DFT results

* tetragonal MnFe$_2$PtNi$_{12}$ (I4/mmm, No. 139), neutral nitrogen in an interstitial position (N$_\text{i}$), 32-atom host supercell, chemical potentials taken from the elemental phases: DFT (r2SCAN) formation energy E$_f$ 1.0 eV
* rhombohedral Mn$_2$Cr$_3$AlSe$_8$ (R-3m, No. 166), neutral manganese-on-chromium antisite (Mn$_\text{Cr}$), 28-atom host supercell, chemical potentials taken from the elemental phases: DFT (r2SCAN) formation energy E$_f$ 0.4 eV
* orthorhombic Cs$_2$ZrO$_3$ (cesium metazirconate) (Cmcm, No. 63), neutral cesium-site vacancy (V$_\text{Cs}$), 36-atom host supercell, chemical potentials taken from the elemental phases: SevenNet-l3i5+D3(BJ) (machine-learned potential) formation energy E$_f$ 2.5 eV
* triclinic Ga$_6$Al$_2$P$_7$Sb (P1, No. 1), neutral phosphorus-site vacancy (V$_\text{P}$) (site 5 of 7), 32-atom host supercell, chemical potentials taken from the elemental phases: DFT (r2SCAN) formation energy E$_f$ 3.6 eV
* orthorhombic Mg$_2$In$_5$Bi (Pbam, No. 55), neutral indium-site vacancy (V$_\text{In}$) (site 1 of 3), 32-atom host supercell, chemical potentials taken from the elemental phases: SG4 (remark: doubtful: it includes the strain energy of another functional's geometry) formation energy E$_f$ 0.7 eV
* hexagonal VS (vanadium(II) sulfide) (P-6m2, No. 187), neutral hydrogen in an interstitial position (H$_\text{i}$), sulfur-rich, 36 atoms/cell: r2SCAN-L (remark: doubtful: it includes the strain energy of another functional's geometry) formation energy E$_f$ 0.5 eV
* rhombohedral Ra$_2$AsI (R-3m, No. 166), neutral iodine self-interstitial (I$_\text{i}$), 28-atom host supercell, chemical potentials taken from the elemental phases: DFT (r2SCAN) formation energy E$_f$ -0.3 eV
* tetragonal Sr$_2$ZnGa$_4$Al$_3$ (P-4m2, No. 115), neutral aluminum-site vacancy (V$_\text{Al}$) (5-fold site), 30-atom host supercell, chemical potentials taken from the elemental phases: MACE-MPA-0 (machine-learned potential) formation energy E$_f$ 0.6 eV
* In3Sn5 (Pmmm), neutral Sn-on-In antisite (next to 2 In and 10 Sn), 32-atom cell, Sn-rich: hybrid DFT (HSE06) (remark: doubtful: it includes the strain energy of another functional's geometry) formation energy E$_f$ 0.5 eV
* Cs2ZnS2 (Ibam), neutral O interstitial, 30-atom cell, from the pure elements: r2SCAN+D3(BJ)-ATM formation energy E$_f$ -0.9 eV
* tetragonal SrCu$_3$O$_4$ (P4/mmm, No. 123), neutral strontium-site vacancy (V$_\text{Sr}$), 32-atom host supercell, chemical potentials taken from the elemental phases: hybrid DFT (HSE06) (remark: doubtful: it includes the strain energy of another functional's geometry) formation energy E$_f$ 7.2 eV
* tetragonal CsLiMgS$_2$ (I-4m2, No. 119), neutral lithium-site vacancy (V$_\text{Li}$), 25-atom host supercell, chemical potentials taken from the elemental phases: DFT-PBEsol formation energy E$_f$ 3.5 eV
* trigonal Cd$_3$Zn$_5$S$_4$Se$_4$ (P3m1, No. 156), neutral zinc self-interstitial (Zn$_\text{i}$), 48-atom host supercell, chemical potentials taken from the elemental phases: PET-OMat-S (machine-learned potential) formation energy E$_f$ 1.6 eV
* tetragonal YCoIn$_5$ (P4/mmm, No. 123), neutral cobalt-site vacancy (V$_\text{Co}$), 28-atom host supercell, chemical potentials taken from the elemental phases: DFT (r2SCAN) formation energy E$_f$ 0.4 eV
* monoclinic Co$_3$C$_2$Se$_2$O$_{10}$ (C2/m, No. 12), neutral cobalt-site vacancy (V$_\text{Co}$) (site 2 of 2), 34-atom host supercell, chemical potentials taken from the elemental phases: TM (remark: doubtful: it includes the strain energy of another functional's geometry) formation energy E$_f$ 3.2 eV
* tetragonal In$_2$GaAl$_3$Sb$_6$ (P-4m2, No. 115), neutral aluminum self-interstitial (Al$_\text{i}$), 24-atom host supercell, chemical potentials taken from the elemental phases: hybrid DFT (HSE06) (remark: doubtful: it includes the strain energy of another functional's geometry) formation energy E$_f$ 2.4 eV
* Ge5Si2C (Cmm2), neutral Ge-on-C antisite, 32-atom cell, from the pure elements: DFT-PBEsol formation energy E$_f$ -2.1 eV
* monoclinic LaInO$_3$ (lanthanum indium oxide) (P2$_1$/m, No. 11), neutral oxygen-site vacancy (V$_\text{O}$) (site 1 of 3), 30-atom host supercell, chemical potentials taken from the elemental phases: DFT (r2SCAN) formation energy E$_f$ 4.0 eV
* tetragonal TlCuF$_3$ (I4/mcm, No. 140), neutral fluorine-site vacancy (V$_\text{F}$) (2-fold site), 30-atom host supercell, chemical potentials taken from the elemental phases: DFT-PBEsol formation energy E$_f$ 2.8 eV
* trigonal RaAs$_2$O$_6$ (P-31m, No. 162), neutral arsenic-site vacancy (V$_\text{As}$), 27-atom host supercell, chemical potentials taken from the elemental phases: optB88-vdW (remark: doubtful: it includes the strain energy of another functional's geometry) formation energy E$_f$ 11.2 eV
* trigonal TiTaW$_2$ (P-3m1, No. 164), neutral tungsten-site vacancy (V$_\text{W}$) (next to 4 Ti and 4 W), 36-atom host supercell, chemical potentials taken from the elemental phases: r2SCAN+SOC (remark: doubtful: it includes the strain energy of another functional's geometry) formation energy E$_f$ 3.8 eV
* tetragonal Al$_4$AsSb$_3$ (I-42m, No. 121), neutral arsenic-site vacancy (V$_\text{As}$), 32-atom host supercell, chemical potentials taken from the elemental phases: DFT (LDA) (remark: doubtful: it includes the strain energy of another functional's geometry) formation energy E$_f$ 3.9 eV
* ZrIr5P (P4/mmm), neutral Ir-on-Zr antisite, 28-atom cell, from the pure elements: PET-MAD-S 1.6 (machine-learned potential) formation energy E$_f$ 3.9 eV
* orthorhombic Eu$_3$GaO$_6$ (Cmc2$_1$, No. 36), neutral xenon in an interstitial position (Xe$_\text{i}$), 40-atom host supercell, chemical potentials taken from the elemental phases: hybrid DFT (HSE06) (remark: doubtful: it includes the strain energy of another functional's geometry) formation energy E$_f$ 9.6 eV